1. Li2SiSe2S (space group Cmc21): HSE mean electron mass 0.52 electron masses
2. monoclinic C2H2N6O4 (space group P21/c): DFT-LDA (remark: doubtful) mean electron mass 7.82 electron masses